Simulation summary

Q: What does HSE06 give for Sr2LaTaO6 [C2/m]?
A: The mean bond length at the Sr site for 5-fold coordination is 2.568 angstrom.